r2SCAN+rVV10 predicts that Na₆CdTe₄ (#186) has a formation enthalpy of -1.0 eV/atom.

PET-MAD, harmonic (on a structure that the potential relaxed and DFT didn't) gives ZrH₃ (#194) a lowest zone-center optical phonon frequency (MLIP, imaginary shown as negative) of -115 cm^-1, a highest Γ-point phonon frequency without LO-TO splitting (machine-learning potential) of 1446 cm^-1, a lowest phonon frequency at cell-doubling wavevectors from a machine-learning potential (negative if imaginary) of -345 cm^-1, a MLIP minimum phonon frequency ω_min (negative if imaginary, otherwise 0) of -494 cm^-1 and a maximum phonon frequency (machine-learning potential) of 1508 cm^-1.